Computed values

CCSD(T)//ωB97X-D3(BJ) gives the gas-phase ion-pair formation e⁻ + SnFBr → SnF⁺ + Br⁻ + e⁻ (remark: not checked against measurements) a thermochemical threshold energy at 0 K of 7.42 eV.
PBE0-D3(BJ)//ωB97X-D3(BJ) predicts that gaseous W(CO)(NO) (name: carbonyl(nitrosyl)tungsten) (remark: not checked against measurements; a ground state's spin is unsure) has an adiabatic ionization energy of 7.41 eV.